Computed values

With r2SCAN meta-GGA, we obtain for KRh2P2 (I4/mmm) an average Rh 3d5/2 screening shift of 0.29 eV.